DFT results

According to GGA-PBEsol, trigonal CsRbSnF₆ [#156] (biaxial ε∥ = -1%, (10-10) plane) has a lattice parameter c of 4.859 Å, a theoretical density of 4.667 g cm⁻³, a mean nearest-neighbour distance of 2.211 Å, a shortest bond length from Sn to its first coordination sphere of 1.989 Å, a maximum first-shell bond length around tin of 1.995 Å and a strain component in the direction normal to (10-10) of 0.838 %.

According to GGA-PBEsol, MnSe [P63/mmc] (+1.5% biaxial strain in the (10-10) plane) has a lattice parameter c of 6.139 Å, a theoretical density of 6.162 g cm⁻³, a mean nearest-neighbour distance of 2.607 Å, a shortest bond length from Se to its first coordination sphere of 2.607 Å, a maximum first-shell bond length around selenium of 2.632 Å and a strain component in the direction normal to (10-10) of -1.074 %. When unstrained MnSe (NiAs type, P63/mmc) is measured, a = 3.87, c = 6.3 Å (powder, 4.2 K, neutron diffraction). When unstrained MnSe (cubic, Fm-3m) is measured, the density is 5.35 g/cm³.